1. R8 Si (space group R3̄), +1% uniaxial strain parallel to [0001]: DFT (PBE) energy relative to the unstrained cell 0.673 meV/atom, uniaxial stress, positive in tension 1.193 GPa
2. ZrSnSe4 (space group Cmmm), at 3 GPa: LAK density of states within about 0.2 eV of the Fermi level 0.100 states/eV per atom
3. LiMnVO₅ (space group Pmn2₁): PBE+U energy of formation -2.04 eV/atom
4. In2Ga2Se3Te (space group P3m1): rev-vdW-DF2 energy of formation -0.43 eV/atom